{"compound": "reaction MoO2Br2* + Zn* → MoO2Br* + ZnBr* on the Mo(110) surface", "method": "rev-vdW-DF2", "remark": "this method puts whole depositions too far uphill", "reaction energy with each species adsorbed separately [eV]": 0.43}
{"compound": "α-cristobalite SiO2(101) with 4.9 single Si-OH groups per nm²", "system": "reaction O-SiH2I* + OH → O-SiH2(OH)* + I (ligand's substitution by a radical; following O-H* + SiH2I2 → O-SiH2I* + HI; the grafted Si is bonded to one O of the surface), lateral cell area of 1.63 nm²", "method": "HSE06-D3(BJ)//r²SCAN+rVV10 with a CCSD(T) cluster correction", "remark": "not checked against measurements", "overall reaction energy, from separated reactants to separated products [eV]": -2.20, "reaction energy ΔE, separated reactants → adsorbed products (before desorption) [eV]": -2.37, "E_des (product) [eV]": 0.17}
{"compound": "loss of one F atom from adsorbed RuF5 to the Ru(0001) surface, leaving RuF4* and F*", "method": "RPBE//rev-vdW-DF2", "remark": "this method puts whole depositions too far uphill", "reaction energy with each species adsorbed separately [eV]": -0.24}
{"compound": "a-Si3N4 surface model with 4.3 NH2 sites and 4.3 NH sites per nm²", "system": "etch step (*N)2(*NH)SiF + HF(g) → (*N)2SiF2 + *NH2 (HF breaking the Si-N back bond (to *NH), with a neighbouring group of the surface as the proton's relay), at the Si atom initially bonded to one F (1.61 Å) and three N (1.70, 1.78, 1.82 Å), 1.70 Å bond cleaved, 1.16 nm² surface cell", "method": "r²SCAN+rVV10", "remark": "not checked against measurements; one patch of a glass that a learned potential made; one site of one small amorphous model; other bonds change too; the surface is metastable, as it has a lower form", "relative energy of the product at the best site found (separated reactants as zero) [eV]": 1.04}
{"compound": "reaction RhHCl2* + H* → RhCl2* + H2* on the Rh(111) surface", "method": "RPBE//rev-vdW-DF2", "remark": "this method puts whole depositions too far uphill", "reaction energy with each species adsorbed separately [eV]": 0.42}
{"compound": "Langmuir–Hinshelwood step IrF6* + AlH2* → IrF5* + AlH2F* on Ir(111)", "method": "RPBE//rev-vdW-DF2", "remark": "this method puts whole depositions too far uphill; a bond is so stretched that an adsorbate may be little more than its pieces", "reaction energy with each species adsorbed separately [eV]": -2.76}
{"compound": "amidinate ligand loss (Al(Me-amd)Cl* → AlCl* + Me-amd*) on the Al/Ni termination of NiAl(110)", "system": "Me-amd: N,N'-dimethylacetamidinate", "method": "optB88-vdW//rev-vdW-DF2", "remark": "this method puts whole depositions too far uphill", "reaction energy with each species adsorbed separately [eV]": 0.56}
{"compound": "Si(111) terminated with one H per outermost Si atom", "system": "etch step (*Si)SiCl3 → *SiCl + SiCl2(g) (SiCl2 leaving; once the site has reacted with 2 HCl), A = 1.15 nm² per surface cell", "method": "RPBE//r²SCAN+rVV10", "remark": "r2SCAN+rVV10 missed its lab check on desorption", "ΔE_r for forming the separated products [eV]": 0.76, "reaction energy of the product desorption step [eV]": -0.18}
{"compound": "bare TiN(100) surface", "system": "reaction MoF6 → MoF5* + F* at a full inhibitor layer of aniline (bound by aniline → C6H6N* + ½ H2; 4.5 per nm²), less one molecule per cell,, slab cell with a surface area of 1.78 nm²", "method": "r²SCAN+rVV10", "remark": "not checked against measurements", "ΔE, separated reactants → adsorbed products [eV]": -6.14}